## (110)-oriented CaTiO₃/CaZrO₃ perovskite superlattice, 1 and 1 cation planes in turn, stress-free, space group P21/c, pseudocubic axes a ≤ b
r²SCAN+rVV10 results
remark: this method missed its lab check
ω_soft (E ∥ a): 204 cm⁻¹
soft phonon frequency for polarization along b: 147 cm⁻¹
soft-mode frequency (E ∥ c): 131 cm⁻¹
fractional soft-mode contribution to ε_ion along a: 0.13
fractional soft-mode contribution to ε_ion along b: 0.15
soft-mode fraction of the ionic dielectric tensor component ε_ion,cc: 0.17

## one F atom replacing one O atom in a-InGaZnO₄ cooled at a rate of 270 K ps⁻¹, mean over sites
HISS results
remark: a learned potential made the glass; not checked against measurements; a lower hop is often missed; one hop doesn't show how mobile it is
lowest Em for one F hop, q = +1: 1.39 eV

## monoclinic zirconium dioxide, Cl–Sc complex (Cl_{O}–Sc_{Zr}), charge -1, spin 1/2, on the O site with 3 Zr at a mean 2.09 Å, about C1 symmetry, nucleus: Cl with 1 Sc at 2.40 Å, 2 Zr at 2.44 to 2.56 Å and 3 O at 2.69 to 2.74 Å, part of the defect, 2.44 Å from the atom with the most spin
DD-PBE0 on HSE06 geometries results
quadrupolar coupling constant CQ of chlorine-35: 9.58 MHz
spin-up minus spin-down electron count in the atom's Voronoi cell: 0.013 electrons

## the aqueous equilibrium [Mn(C2H6O7P2)(H2O)4] ⇌ [Mn(C2H5O7P2)(H2O)4]⁻ + H⁺, ligand, in any protonation state: 1-hydroxyethane-1,1-diphosphonate
ωB97M-V/SMD//B3LYP-D4 with 12 explicit outer waters results
remark: this method missed its lab check; the method's mean absolute error on like measurements is 1.6 log units
negative base-10 logarithm of the acid dissociation constant at 25 °C: 6.1
ΔrG⦵(25 °C): 35.0 kJ mol⁻¹

## hexagonal La2O3 [P-3m1], Hf on La's site next to Zr on La's site, charge 0, on the O site with 4 La at 2.37 to 2.45 Å, atom: Zr with 5 O at 2.08 to 2.18 Å, part of the defect
HSE06 ΔSCF on r²SCAN geometries results
remark: such values missed their lab check, which had only other elements
Zr 3d core-level binding energy shift relative to substitutional Zr on the La site in charge state +1: -1.91 eV

## amorphous ZrO2 on amorphous Al2O3, O atom (bonded to 3 Zr at 2.03 to 2.19 Å; 2.3 Å from the defect's centre; 1.5 Å into the amorphous ZrO2 from the interface) at an O vacancy (charge 0; 0.1 Å into the amorphous Al2O3 from the interface) in a stack
r²SCAN ΔSCF on HSE06 geometries results
remark: atoms' shifts narrowly missed their lab check; one small model of the interface
O 1s binding energy shift relative to the average inside the defect-free amorphous ZrO₂: -0.40 eV

## reaction HCOOH* + Br* → HCOO* + HBr* on Mo(321) precovered with 6.3 Br per nm², 1.11 nm² cell
rev-vdW-DF2 results
remark: this method missed its lab check on clean surfaces' barriers; the layer rearranges into a higher form than its reference, and a lower one may exist
Ea relative to separately adsorbed reactants: 1.20 eV
Ea of the reverse step, with the products adsorbed apart as the reference: 0.18 eV

## bond scission in adsorbed SiHCH₃ yielding SiCH₃* + H* on the Si/Ti-terminated (131) plane of the C54 polymorph of TiSi₂ (Miller indices for a < b < c)
rev-vdW-DF2 results
silicon-hydrogen distance in the activated complex (bond being broken): 2.17 Å
magnitude of the imaginary frequency at the transition state in the rigid-slab approximation: 582 cm⁻¹
net Bader charge on the adsorbate in the activated complex: -0.52 e
ZPE correction to the forward barrier: -0.07 eV

## Ir (iridium) [Fm3̄m, cubic], cleavage along a (111) plane doped with Pt at Ir sites, 3.91 Pt per nm² or 1 per 4 primitive cells of the plane, neutral cell, cut between atomic planes 2.22 Å apart
r²SCAN+rVV10 on r²SCAN geometries results
remark: the same calculation in r2SCAN missed its lab check
change in relaxed work of separation per Pt atom (bulk-to-surface segregation energy, negative if embrittling): -0.60 eV
relaxed (W_sep − W_sep,pure)/W_sep,pure: -6.3 %

## Si on Ga's site with added H near the interface of Al2O3 on cation-terminated In0.5Ga0.5As(001), 3.7 Å into the In0.5Ga0.5As from interface 1, the upper cation-terminated (001) face of In0.5Ga0.5As against Al2O3
HSE results
remark: one site in one model; one charge is only metastable; the passivant doesn't stay bonded at the defect; includes a wider rearrangement of the stack; this method missed its lab check
thermodynamic charge-state transition energy (+2/+1) from the valence band top of In₀.₅Ga₀.₅As: 0.98 eV

## slab of Pca2_1 Hf₀.₅Zr₀.₅O₂(001) in contact on both sides with the Si face of short-circuited CoSi₂(001) electrodes, 8 cation planes thick, ordered alloy, fluorite-type CoSi2 strained to fit the film, abrupt single-domain model, polarization counted from cubic fluorite, with 1/2 O removed and 1/2 F added for each outermost cation at its top interface
r²SCAN+rVV10 results
remark: not checked against measurements; the electrode is strained by up to 5.1%; such voltages were far off in lab checks, mostly with the wrong sign
V_built-in (top-electrode minus bottom-electrode electron barrier, zero electric displacement): -0.04 V

## non-crystalline SiO₂ with 4.1 surface OH per nm², reaction O-H* + O-V(NMe2)3* → (O)2V(NMe2)2* + HNMe2 (later ligand exchange; following O-H* + V(NMe2)4 → O-V(NMe2)3* + HNMe2; the grafted V is bonded to one O of the surface), 1.45 nm² cell
HSE06-D3(BJ)//r²SCAN+rVV10 results
remark: r2SCAN+rVV10 missed its lab check on barriers; a higher saddle may lie on the way; one patch of a glass that a learned potential made
reaction barrier: 0.65 eV
ΔE‡_rev (adsorbed products): 0.50 eV
maximum uphill energy along the full pathway through desorption, from any state to any later one: 0.75 eV